DFT results

| Compound | Space group | System | Functional | Remark | Result |
|---|---|---|---|---|---|
| CoNi<sub>3</sub>Pd<sub>2</sub> | #10 | - | optB88-vdW | - | density of electronic states g(E) within roughly 0.2 eV on either side of the Fermi level 1.369 states/eV per atom; spin polarization P close to the Fermi level -74.72 %; largest on-site spin moment 1.823 Bohr magnetons |
| Pd<sub>2</sub>Pt | #164 | (0001) in-plane biaxial strain of +1% | GGA-PBEsol | - | density of electronic states g(E) within roughly 0.2 eV on either side of the Fermi level 1.942 states/eV per atom; mean carrier speed at the Fermi energy 3.052 10⁵ m/s; E(ε) − E(0) 3.110 meV/atom; average of the two in-plane principal stresses (tension taken as positive) 3.382 GPa |
| AgCu | #59 | - | LDA | - | density of electronic states g(E) within roughly 0.2 eV on either side of the Fermi level 0.283 states/eV per atom; mean carrier speed at the Fermi energy 10.04 10⁵ m/s |
| LaNi<sub>2</sub>Si | #59 | - | HSE | - | density of electronic states g(E) within roughly 0.2 eV on either side of the Fermi level 0.673 states/eV per atom |
| AlRu<sub>2</sub>Sc<sub>3</sub> | #123 | - | r²SCAN | - | density of electronic states g(E) within roughly 0.2 eV on either side of the Fermi level 0.468 states/eV per atom; direction-averaged Drude plasma frequency 5.026 eV; in-plane Drude plasma frequency 5.506 eV; intraband plasma frequency ω<sub>p</sub> (E ∥ c) 3.893 eV; ⟨ρλ⟩ (orientational average) 12.16 10⁻¹⁶ Ω m²; ρλ figure of merit for basal-plane transport 10.24 10⁻¹⁶ Ω m² |
| Cu<sub>2</sub>MgSc | #225 | (111) in-plane biaxial strain of -1% | LDA | - | density of electronic states g(E) within roughly 0.2 eV on either side of the Fermi level 0.712 states/eV per atom; mean carrier speed at the Fermi energy 4.724 10⁵ m/s |
| AgInSrZn<sub>2</sub> | #44 | - | HSEsol | - | density of electronic states g(E) within roughly 0.2 eV on either side of the Fermi level 0.445 states/eV per atom |
| Hf<sub>2</sub>Se<sub>3</sub>TaTe<sub>3</sub> | #156 | (0001) in-plane biaxial strain of -1.5% | LDA | - | density of electronic states g(E) within roughly 0.2 eV on either side of the Fermi level 0.444 states/eV per atom |
| C<sub>4</sub>HfSi<sub>2</sub>W | #156 | - | HISS | - | density of electronic states g(E) within roughly 0.2 eV on either side of the Fermi level 0.245 states/eV per atom |
| Ni<sub>3</sub>Ti<sub>5</sub> | #123 | - | WC | - | density of electronic states g(E) within roughly 0.2 eV on either side of the Fermi level 1.095 states/eV per atom |
| B2 IrAl | Pm-3m | - | WC | - | density of electronic states g(E) within roughly 0.2 eV on either side of the Fermi level 0.272 states/eV per atom; mean carrier speed at the Fermi energy 3.611 10⁵ m/s |
| Cr<sub>7</sub>Ge | #200 | - | r²SCAN | - | density of electronic states g(E) within roughly 0.2 eV on either side of the Fermi level 0.762 states/eV per atom; shear modulus (VRH average) 116.8 GPa; Young's modulus (Voigt–Reuss–Hill average) 304.5 GPa; C11 496.4 GPa; C12 138.7 GPa; C44 87.27 GPa |
| Pb<sub>3</sub>Si<sub>3</sub>Sn<sub>2</sub> | #35 | (001) in-plane biaxial strain of +0.5% | PBEsol+D3(BJ) | - | density of electronic states g(E) within roughly 0.2 eV on either side of the Fermi level 0.167 states/eV per atom |
| In<sub>2</sub>RhY | #63 | (100) in-plane biaxial strain of -0.8% | r²SCAN | - | density of electronic states g(E) within roughly 0.2 eV on either side of the Fermi level 0.503 states/eV per atom; E(ε) − E(0) 0.914 meV/atom; average of the two in-plane principal stresses (tension taken as positive) -0.887 GPa |
| TiAuZnGa | Pmmm | - | vdW-DF | - | density of electronic states g(E) within roughly 0.2 eV on either side of the Fermi level 0.684 states/eV per atom; mean carrier speed at the Fermi energy 3.975 10⁵ m/s |
| Ga<sub>2</sub>Sb | #194 | ε = +2.4% along [0001], all other strain components zero | LDA | - | density of electronic states g(E) within roughly 0.2 eV on either side of the Fermi level 0.418 states/eV per atom |
| RuWO5 | Amm2 | - | r²SCAN | - | density of electronic states g(E) within roughly 0.2 eV on either side of the Fermi level 0.234 states/eV per atom |
| AgBa<sub>2</sub>NNi | #123 | - | optB88-vdW | - | density of electronic states g(E) within roughly 0.2 eV on either side of the Fermi level 0.556 states/eV per atom |
| NbRh<sub>2</sub>Zn | #139 | - | HSE | - | density of electronic states g(E) within roughly 0.2 eV on either side of the Fermi level 0.292 states/eV per atom; mean carrier speed at the Fermi energy 7.033 10⁵ m/s |
| Li2LaS3 | P-3m1 | - | LDA | - | density of electronic states g(E) within roughly 0.2 eV on either side of the Fermi level 0.729 states/eV per atom |
| HfNbSi<sub>6</sub>Ta | #3 | - | GGA-PBEsol | - | density of electronic states g(E) within roughly 0.2 eV on either side of the Fermi level 0.222 states/eV per atom; shear modulus (VRH average) 139.3 GPa; Young's modulus (Voigt–Reuss–Hill average) 331.0 GPa; ν<sub>VRH</sub> 0.188; longitudinal wave velocity of the polycrystalline aggregate 6.836 km/s; transverse sound velocity v<sub>t</sub> of the polycrystalline aggregate 4.236 km/s |
| Au<sub>2</sub>Ca<sub>2</sub>PSb | #156 | at 4 gigapascals | vdW-DF-cx | - | density of electronic states g(E) within roughly 0.2 eV on either side of the Fermi level 0.104 states/eV per atom |
| D022 Ni<sub>3</sub>W | - | at 5 gigapascals | WC | - | density of electronic states g(E) within roughly 0.2 eV on either side of the Fermi level 0.664 states/eV per atom; mean carrier speed at the Fermi energy 3.197 10⁵ m/s |
| MoGeO2 | C2/m | - | r²SCAN | doubtful | density of electronic states g(E) within roughly 0.2 eV on either side of the Fermi level 0.328 states/eV per atom |
| SrLaCuIn | F-43m | - | r²SCAN | - | density of electronic states g(E) within roughly 0.2 eV on either side of the Fermi level 0.707 states/eV per atom; mean carrier speed at the Fermi energy 4.268 10⁵ m/s; direction-averaged Drude plasma frequency 4.055 eV; ⟨ρλ⟩ (orientational average) 15.67 10⁻¹⁶ Ω m² |
| F<sub>2</sub>LiMn<sub>3</sub>S<sub>4</sub> | #164 | ε = +2% along [11-20], all other strain components zero | LDA | - | density of electronic states g(E) within roughly 0.2 eV on either side of the Fermi level 0.383 states/eV per atom; spin polarization P close to the Fermi level 67.13 %; largest on-site spin moment 4.218 Bohr magnetons |
| CuNb<sub>2</sub> | #140 | - | LDA | - | density of electronic states g(E) within roughly 0.2 eV on either side of the Fermi level 0.910 states/eV per atom |
| Cu<sub>2</sub>HfZn | #123 | - | LDA | - | density of electronic states g(E) within roughly 0.2 eV on either side of the Fermi level 0.834 states/eV per atom |
| LaSnN | P4/nmm | on the lattice of LaSnO | LDA | - | density of electronic states g(E) within roughly 0.2 eV on either side of the Fermi level 0.838 states/eV per atom |
| AgAlCsF<sub>6</sub> | #5 | - | PBEsol+SOC | - | density of electronic states g(E) within roughly 0.2 eV on either side of the Fermi level 0.701 states/eV per atom |
| Pd<sub>2</sub>Ta | #71 | (001) in-plane biaxial strain of +2.4% | optPBE-vdW | doubtful: the average over energy may be far from the value at the Fermi level itself, and can even change the other way | density of electronic states g(E) within roughly 0.2 eV on either side of the Fermi level 0.635 states/eV per atom |
| NVW | #74 | - | GGA-PBEsol | - | density of electronic states g(E) within roughly 0.2 eV on either side of the Fermi level 0.468 states/eV per atom; shear modulus (VRH average) 155.2 GPa; Young's modulus (Voigt–Reuss–Hill average) 395.2 GPa; direction-averaged Drude plasma frequency 3.733 eV; ⟨ρλ⟩ (orientational average) 13.88 10⁻¹⁶ Ω m²; ν<sub>VRH</sub> 0.273 |